Calculated properties

- tetragonal V3B2 (2 1 1) surface [#127]: r2SCAN meta-GGA surface energy γ 3.69 J/m^2
- cubic IrYSi (1 1 0) surface [#198]: r2SCAN meta-GGA surface energy γ 1.72 J/m^2
- orthorhombic In5Pd2Sr (1 0 3) surface [#71]: r2SCAN meta-GGA surface energy γ 0.69 J/m^2
- SrAu2O4 [I41/a], (123) surface: r2SCAN meta-GGA (remark: may be polar) surface energy γ 1.57 J/m^2
- rhombohedral Lu2AsTe (10-14) surface [#166]: r2SCAN+rVV10 surface energy γ 0.82 J/m^2
- monoclinic GaK3S3 (0 1 2) surface [#14], another termination: r2SCAN meta-GGA surface energy γ 0.30 J/m^2
- YSiSe3 [P21/c], (011) surface: r2SCAN+rVV10 surface energy γ 0.44 J/m^2
- tetragonal Os2ThGe2 (1 0 4) surface [#139]: DFT (PBEsol) surface energy γ 1.65 J/m^2
- tetragonal ordered ZnTe0.8Se0.2 (1 2 0) surface [#82]: r2SCAN+rVV10 surface energy γ 0.46 J/m^2
- β-V2N (10-11) surface [#162]: r2SCAN meta-GGA surface energy γ 2.95 J/m^2
- rhombohedral Al2Ca3O6 (12-32) surface [#148]: r2SCAN meta-GGA (remark: perhaps lowered by a distortion) surface energy γ 1.39 J/m^2
- cubic InIr2Sc (1 1 0) surface [#225]: r2SCAN meta-GGA surface energy γ 1.77 J/m^2
- tetragonal InAg5Ba (1 1 2) surface [#119]: r2SCAN meta-GGA surface energy γ 0.68 J/m^2
- Sc4AsTe3 [Cmmm], (201) surface: r2SCAN meta-GGA surface energy γ 0.43 J/m^2
- monoclinic Zr8CO3 (1 1 -1) surface [#12]: r2SCAN meta-GGA surface energy γ 1.75 J/m^2
- orthorhombic Ti2ZrS (1 1 2) surface [#63]: r2SCAN meta-GGA surface energy γ 1.95 J/m^2